{"compound": "Nb", "space_group": "Im-3m", "system": "B at a vacancy trap site, equilibrated vacancies, P_B2H6 = P_H2 = 1 bar, provided no compound phase forms", "method": "r2SCAN", "remark": "not checked against measurements; beyond the dilute limit, so only a formal value", "base-10 logarithm of the solid solubility of boron at 800 °C in atoms per matrix atom": 1.6}
{"compound": "MoP", "space_group": "P-6m2", "system": "B interstitial, P_B2H6 = P_H2 = 1 bar, solid solution only, compounds not considered", "method": "r2SCAN", "remark": "not checked against measurements", "base-10 logarithm of the solid solubility of boron at 100 °C in atoms per matrix atom": -27.2, "base-10 logarithm of the solid solubility of boron at 400 °C in atoms per matrix atom": -12.8, "base-10 logarithm of the solid solubility of boron at 800 °C in atoms per matrix atom": -6.0}
{"compound": "Mo2C", "space_group": "Pbcn", "system": "B interstitial, P_B2H6 = P_H2 = 1 bar, solid solution only, compounds not considered", "method": "RPBE on rescaled r2SCAN geometries", "remark": "not checked against measurements; beyond the dilute limit, so only a formal value", "base-10 logarithm of the solid solubility of boron at 400 °C in atoms per matrix atom": -0.2, "base-10 logarithm of the solid solubility of boron at 800 °C in atoms per matrix atom": 1.7}
{"compound": "Pd2Si", "space_group": "P-62m", "system": "B interstitial, P_B2H6 = P_H2 = 1 bar, solid solution only, compounds not considered", "method": "r2SCAN", "remark": "not checked against measurements", "base-10 logarithm of the solid solubility of boron at 100 °C in atoms per matrix atom": -7.6}